Ba4Bi2O (P21/m), neutral Bi vacancy (8-fold site), 28-atom cell
functional: HSE06
remark: doubtful: the result may have an error that comes from the set-up or the analysis
largest atomic spin magnetic moment: 0.021 Bohr magnetons

wurtzite lithium bromide, (10-10) face, t<sub>film</sub> = 10.7 Å
functional: HSE06
electron affinity: 1.8 eV

TaMoCuAl8 (Cm), neutral Cu-on-Al antisite (next to 8 Al, 1 Mo and 3 Ta), 33-atom cell
functional: LDA
N(E) within ~0.4 eV of E<sub>F</sub>: 0.291 states/eV per atom

cryolite-type sodium hexafluoroscandate, Se<sub>F</sub> (site 1 of 3), 1 out of 24
functional: HSE06
calculated largest E<sub>g</sub> near the Fermi energy: 3.501 eV
calculated highest occupied to lowest unoccupied eigenvalue gap: 2.018 eV
total spin magnetic moment of the cell: 1 Bohr magnetons
largest atomic spin magnetic moment: 0.641 Bohr magnetons